First-principles data

[r²SCAN] low-density a-InGaZnO₄ model with ρ = 5.24 g·cm⁻³, O atom (bonded to 1 In and 2 Ga; 3.07 Å from the defect) at interstitial H (charge -1; as H on metal; nearest metals In at 1.8 Å, In at 1.9 Å, Zn at 2.6 Å, Ga at 2.8 Å and In at 3.4 Å) (remark: not checked against measurements; a learned potential made the glass; usually not the lowest form at this charge; includes a lasting rearrangement of the glass; without the cell's charged background, about 0.2 eV higher per unit of positive charge; with the core hole its sign may differ): O 1s XPS binding energy shift (initial-state approximation) referenced to the mean of all O sites in the defect-free film = -0.62 eV, O 1s binding energy shift in the initial-state approximation, relative to the same atom without the defect = -0.02 eV